DFT results

Formula & Case & Method & Remark & Isotropic ⁶⁷Zn hyperfine coupling constant [MHz] & ⁶⁷Zn hyperfine tensor eigenvalue closest to zero [MHz] & Intermediate-magnitude principal value of the ⁶⁷Zn hyperfine tensor [MHz] & ⁶⁷Zn hyperfine coupling Azz (largest-magnitude principal value) [MHz] \\
\hline
amorphous form of InGaZnO₄ & Zn atom (neighbours O at 1.90, 1.99 and 1.99 Å; nearest metal Zn at 2.65 Å; 1.78 Å from the defect) at an O vacancy (charge +1; the missing O was bonded to 1 Ga and 3 Zn; nearest metals Zn at 1.8 Å, Zn at 1.9 Å, Zn at 2.6 Å, Ga at 3.0 Å and In at 3.4 Å) & r2SCAN meta-GGA & not checked against measurements; a learned potential made the glass; the isotropic part lacks core polarization; this form is never the stable one in HSE06 & 222 & 211 & 215 & 239 \\